| crystal | space group | case | functional | remark | classical capture barrier from the configuration-coordinate curves (hole capture at charge -3) [eV] |
|---|---|---|---|---|---|
| monoclinic hafnium oxide | P2$_{1}$/c | Rh atom occupying a Hf lattice site ($\mathrm{Rh_{Hf}}$), net spin 1 μB at charge -2 and 0 μB at charge -3, in a metastable form at charge -3 | r²SCAN | a lower electronic state was found; one vibration describes it poorly; the host also self-traps holes; from an extrapolated curve; such barriers missed their lab check, and real ones can be far lower | 1.73 |